DFT results

beta-SiC
functional: r2SCAN+rVV10
calculated energy band gap: 1.68 eV
lab value: band gap = 2.2 eV (β (cubic, diamond-type))